DFT results

* tungsten titanium carbide (WTiC2) (space group R-3m), (10-10)-oriented surface, t_film = 4.4 Å: DFT (PBEsol) average DOS within approximately ±0.2 eV of the Fermi level 0.435 states/eV per atom
* orthorhombic PtSi (space group Pnma), (100) surface, 8.4 Å film: DFT (PBEsol) average DOS within approximately ±0.2 eV of the Fermi level 0.319 states/eV per atom
* palladium tantalum niobium selenide (PdTaNbSe6) (space group Cm), sheet, 2 ML: DFT (PBE) average DOS within approximately ±0.2 eV of the Fermi level 0.180 states/eV per atom
* barium nitride (Ba2N) (space group R-3m), (11-20)-oriented surface, t_film = 7.9 Å: r2SCAN meta-GGA (remark: doubtful) average DOS within approximately ±0.2 eV of the Fermi level 0.336 states/eV per atom
* Pd4Au3Ag2In3 intermetallic (space group Imm2), (010)-oriented surface, t_film = 12.6 Å: r2SCAN meta-GGA (remark: doubtful) average DOS within approximately ±0.2 eV of the Fermi level 0.417 states/eV per atom
* molybdenum rhenium sulfide (Mo3ReS8) (space group Pm), sheet, 2 ML: PBE+D3(BJ) average DOS within approximately ±0.2 eV of the Fermi level 0.447 states/eV per atom
* cobalt silver arsenide (CoAgAs4) (space group P2_1/c), (010)-oriented surface, t_film = 6.0 Å: DFT (PBEsol) average DOS within approximately ±0.2 eV of the Fermi level 0.276 states/eV per atom
* (110) bcc Sr surface, t_film = 9.9 Å: DFT (PBEsol) (remark: doubtful) average DOS within approximately ±0.2 eV of the Fermi level 1.106 states/eV per atom
* TiSe (space group Pnma), (100) surface, 6.4 Å film: RPBE (remark: doubtful: the cells may differ in a second way, such as a distortion that only some of them made, so their differences needn't come from the stated change) average DOS within approximately ±0.2 eV of the Fermi level 0.861 states/eV per atom
* tantalum niobium carbide (TaNbC2) (space group P-6m2), (11-20)-oriented surface, t_film = 6.0 Å: DFT (PBE) average DOS within approximately ±0.2 eV of the Fermi level 0.423 states/eV per atom
* tin phosphide (SnP3) (space group R-3m), (10-11)-oriented surface, t_film = 5.4 Å: PBE+D3 average DOS within approximately ±0.2 eV of the Fermi level 0.259 states/eV per atom
* (001) lacunar spinel V4GaS8 surface (space group F-43m), t_film = 9.6 Å: DFT (PBEsol) average DOS within approximately ±0.2 eV of the Fermi level 0.540 states/eV per atom, degree of spin polarisation around EF 4.79 %, highest spin magnetic moment among all atomic sites 0.961 μ_B
* (001) rock-salt CdO surface, t_film = 7.2 Å: DFT (PBEsol) average DOS within approximately ±0.2 eV of the Fermi level 0.078 states/eV per atom
* CoPd intermetallic (space group C2/m), (001)-oriented surface, t_film = 13.1 Å: r2SCAN meta-GGA average DOS within approximately ±0.2 eV of the Fermi level 0.793 states/eV per atom, degree of spin polarisation around EF -71.06 %, highest spin magnetic moment among all atomic sites 2.162 μ_B
* CoNiAl2 intermetallic (space group P2_1), (100)-oriented surface, t_film = 13.7 Å: DFT (PBEsol) average DOS within approximately ±0.2 eV of the Fermi level 0.651 states/eV per atom
* (001) rock-salt ZrN surface, t_film = 11.4 Å: WC average DOS within approximately ±0.2 eV of the Fermi level 0.343 states/eV per atom
* cobalt nickel silicide (CoNiSi2) (space group Pmn2_1), (010)-oriented surface, t_film = 15.6 Å: DFT-LDA average DOS within approximately ±0.2 eV of the Fermi level 0.557 states/eV per atom
* Au2CuSn3 intermetallic (space group P-3m1), (10-10)-oriented surface, t_film = 3.7 Å: DFT (PBEsol) (remark: doubtful) average DOS within approximately ±0.2 eV of the Fermi level 0.601 states/eV per atom
* TaNb2CN2 (space group Imm2): r2SCAN meta-GGA average DOS within approximately ±0.2 eV of the Fermi level 0.264 states/eV per atom
* tin germanide (SnGe) (space group F-43m): r2SCAN+rVV10 (remark: doubtful) average DOS within approximately ±0.2 eV of the Fermi level 0.025 states/eV per atom
* LaGa2 intermetallic, (10-11) film, ≈9 Å thick, Ga → Li substitution at the outermost Ga sites: DFT (PBEsol) average DOS within approximately ±0.2 eV of the Fermi level 1.001 states/eV per atom
* hafnium zirconium niobium nitride (HfZrNbN3) (space group I4mm), (110)-oriented surface, t_film = 6.7 Å: r2SCAN meta-GGA average DOS within approximately ±0.2 eV of the Fermi level 0.448 states/eV per atom
* PtNiGe2 (space group P21/m), (010) surface, 3.6 Å film: DFT-LDA average DOS within approximately ±0.2 eV of the Fermi level 0.524 states/eV per atom
* niobium molybdenum sulfide (NbMoS4) (space group Cm), sheet, 2 ML: r2SCAN meta-GGA average DOS within approximately ±0.2 eV of the Fermi level 0.453 states/eV per atom
* TaW6 intermetallic (space group C2/m), (001)-oriented surface, t_film = 14.0 Å: DFT (PBE) average DOS within approximately ±0.2 eV of the Fermi level 0.585 states/eV per atom
* (001) rock-salt VC surface (space group Fm-3m), t_film = 10.3 Å: WC average DOS within approximately ±0.2 eV of the Fermi level 0.575 states/eV per atom
* vanadium tantalum carbide (VTaC2) (space group P4/mmm): DFT (PBEsol) average DOS within approximately ±0.2 eV of the Fermi level 0.512 states/eV per atom, ⟨vF⟩ 5.129 10⁵ m/s
* WGeSi, (100) film, about 8 Å thick: DFT (PBEsol) average DOS within approximately ±0.2 eV of the Fermi level 0.552 states/eV per atom
* CuIn4 intermetallic (space group Ccce), (110)-oriented surface, t_film = 8.2 Å: DFT (PBEsol) average DOS within approximately ±0.2 eV of the Fermi level 0.476 states/eV per atom
* C54 TiGe2 (space group Fddd), (001) surface, 10.9 Å film: optB88-vdW average DOS within approximately ±0.2 eV of the Fermi level 0.764 states/eV per atom
* (11-20) Si2CGe surface (space group R3m), t_film = 10.0 Å: DFT (PBE) average DOS within approximately ±0.2 eV of the Fermi level 0.309 states/eV per atom
* Fe3Pt intermetallic, (111) film, thickness ≈ 9 Å: r2SCAN meta-GGA average DOS within approximately ±0.2 eV of the Fermi level 1.164 states/eV per atom, degree of spin polarisation around EF -64.27 %, highest spin magnetic moment among all atomic sites 3.170 μ_B